compound	space group	functional	remark	conduction-band effective mass [mₑ]
orthorhombic Hf₂InLiO₆	Pmm2	PBEsol	-	0.54
Cr2Cl5	C2/c	LDA	doubtful: the gap is so narrow that the bands may be inverted	1.29